Calculated properties

[DFT-PBEsol] As2Te3, sheet, -0.75% uniaxial strain along a shortest lattice vector: ionization potential = 4.70 eV
[HSE03] WMoSe4, nanosheet, +2% equibiaxial in-plane strain: ionization potential = 5.62 eV
[hybrid DFT (HSE06)] W2S3Se, nanosheet (remark: doubtful): ionization potential = 6.10 eV
[HSE06+D3(BJ)] Hf3TiS8, sheet: ionization potential = 6.75 eV
[DFT-PBEsol] tungsten(IV) telluride (WTe2), nanosheet, +1% equibiaxial in-plane strain: ionization potential = 4.80 eV
[DFT (LDA)] Ge2SSe, nanosheet: ionization potential = 4.52 eV
[DFT-PBE] GeSb2Se2Te2, sheet, +2.4% biaxial strain in its plane (remark: doubtful): ionization potential = 4.48 eV
[HSE06@PBE] BiGe2SbS5, nanosheet, lattice fixed to that of InGe2SbS5 (remark: doubtful): ionization potential = 5.61 eV
[rVV10] SnPtS2Se2, nanosheet, -1.2% equibiaxial in-plane strain (remark: doubtful): ionization potential = 5.91 eV
[DFT (LDA)] BiSbSeTe2, nanosheet (remark: doubtful): ionization potential = 5.23 eV
[DFT-PBE] LiBiBr4, nanosheet, -0.5% equibiaxial in-plane strain: ionization potential = 7.04 eV
[WC] PbBi2Se4, nanosheet, uniaxial strain of +1% in the sheet plane, transverse to the shortest primitive vector: ionization potential = 6.04 eV
[DFT-PBEsol] diantimony tritelluride (Sb2Te3), nanosheet, +3% equibiaxial in-plane strain: ionization potential = 5.15 eV
[revPBE+D3(BJ)] In2GaAlSe6, nanosheet, +3% equibiaxial in-plane strain: ionization potential = 5.63 eV
[DFT-PBE] GeSSe, sheet (remark: doubtful): ionization potential = 6.02 eV
[HSE06@PBE] BiSbTe3, nanosheet, -1.5% equibiaxial in-plane strain: ionization potential = 5.05 eV
[HSEsol] YSnSbS4, sheet, on the lattice of ScSnSbS4 (remark: doubtful): ionization potential = 5.72 eV
[DFT-PBEsol] indium monobromide (InBr), nanosheet: ionization potential = 4.97 eV
[HSE06@PBE] Sn3S4Se2, nanosheet, +0.5% equibiaxial in-plane strain (remark: doubtful): ionization potential = 6.65 eV
[DFT (LDA)] GeTaVS6, sheet: ionization potential = 5.81 eV
[DFT-PBEsol] gallium chloride (GaCl3), nanosheet: ionization potential = 7.88 eV
[DFT-PBE] PtS2, sheet: ionization potential = 6.36 eV
[DFT-PBE] HgTaSeS2, nanosheet: ionization potential = 6.05 eV
[r2SCAN+D3(BJ)] In2Sb2STe5, nanosheet, lattice fixed to that of Bi2Sb2STe5 (remark: doubtful): ionization potential = 5.68 eV